{"formula": "RuAcO3", "sg": "No. 221", "case": "double counting: following, kelvin: 600", "xc": "r2SCAN+DMFT at 600 K, paramagnetic", "paramagnet's gap by DMFT [eV]": 0.0, "paramagnet's largest lasting local moment along one axis by DMFT [μB]": 0.43, "largest instantaneous local moment along one axis by DMFT [μB]": 1.32}
{"formula": "Nb12WMn3", "sg": "Fm-3", "case": "double counting: fixed, bands: r2scan, kelvin: 600", "xc": "r2SCAN+DMFT at 600 K with a fixed double counting, paramagnetic", "paramagnet's gap by DMFT [eV]": 0.0, "largest instantaneous local moment along one axis by DMFT [μB]": 2.52}
{"formula": "Ni4Cr3V9", "sg": "No. 131", "xc": "PBEsol+DMFT at 600 K with a fixed double counting, paramagnetic", "paramagnet's gap by DMFT [eV]": 0.0, "mass enhancement by DMFT": 1.50, "electronic heat capacity coefficient γ by DMFT, per formula unit [mJ/(mol K²)]": 116.8, "largest instantaneous local moment along one axis by DMFT [μB]": 2.20, "paramagnet's largest lasting local moment along one axis by DMFT [μB]": 0.84}
{"formula": "YScVN3", "sg": "P3m1", "case": "double counting: fixed, bands: pbesol, kelvin: 600", "xc": "PBEsol+DMFT at 600 K with a fixed double counting, paramagnetic", "paramagnet's gap by DMFT [eV]": 0.0, "mass enhancement by DMFT": 1.99, "electronic heat capacity coefficient γ by DMFT, per formula unit [mJ/(mol K²)]": 9.3, "paramagnet's largest lasting local moment along one axis by DMFT [μB]": 0.88, "largest instantaneous local moment along one axis by DMFT [μB]": 1.93}
{"formula": "VTi2Sc5NaN9", "sg": "No. 156", "case": "double counting: fixed, bands: r2scan, kelvin: 600", "xc": "r2SCAN+DMFT at 600 K with a fixed double counting, paramagnetic", "paramagnet's gap by DMFT [eV]": 0.0, "paramagnet's largest lasting local moment along one axis by DMFT [μB]": 0.59, "largest instantaneous local moment along one axis by DMFT [μB]": 1.84}
{"formula": "Mn2NbC2", "sg": "No. 166", "case": "double counting: fixed, bands: pbesol, kelvin: 600", "xc": "PBEsol+DMFT at 600 K with a fixed double counting, paramagnetic", "paramagnet's gap by DMFT [eV]": 0.0, "paramagnet's largest lasting local moment along one axis by DMFT [μB]": 1.84, "largest instantaneous local moment along one axis by DMFT [μB]": 2.59}
{"formula": "Ta2Ti4C5", "sg": "No. 12", "xc": "r2SCAN+DMFT at 600 K with a fixed double counting, paramagnetic", "paramagnet's gap by DMFT [eV]": 0.0, "mass enhancement by DMFT": 1.08, "electronic heat capacity coefficient γ by DMFT, per formula unit [mJ/(mol K²)]": 8.3, "largest instantaneous local moment along one axis by DMFT [μB]": 1.51, "paramagnet's largest lasting local moment along one axis by DMFT [μB]": 0.04}
{"formula": "Pd13As2", "sg": "No. 2", "xc": "PBEsol+DMFT at 600 K with a fixed double counting, paramagnetic", "paramagnet's gap by DMFT [eV]": 0.0, "mass enhancement by DMFT": 1.10, "electronic heat capacity coefficient γ by DMFT, per formula unit [mJ/(mol K²)]": 18.0, "largest instantaneous local moment along one axis by DMFT [μB]": 0.72, "paramagnet's largest lasting local moment along one axis by DMFT [μB]": 0.00}